Calculated properties

Calculations on Ta2NbSi6 (space group C222) (+2% biaxial strain in the (001) plane, other dimensions held) with rSCAN yield a density of states within about 0.2 eV of the Fermi energy of 0.309 states/eV per atom. Calculations on PbSiBi₂ (space group P3m1, No. 156) with AM05+SOC (remark: doubtful) yield a density of states within about 0.2 eV of the Fermi energy of 0.315 states/eV per atom. Calculations on hcp Al (space group P63/mmc) (+4.5% shear strain between [1-100] and [11-20]) with r2SCAN meta-GGA (remark: doubtful: the differences between the cells may be largely numerical noise or rounding) yield a density of states within about 0.2 eV of the Fermi energy of 0.384 states/eV per atom and an average Fermi velocity of 15.11 10⁵ m/s. With DFT (PBEsol), we obtain for MoNi (space group P4/mmm, No. 123) (+0.8% biaxial strain in the (001) plane) a density of states within about 0.2 eV of the Fermi energy of 1.040 states/eV per atom, an average Fermi velocity of 3.965 10⁵ m/s, a strain energy E_s of 1.214 meV per atom and an average in-plane stress (tensile positive) of 2.460 GPa.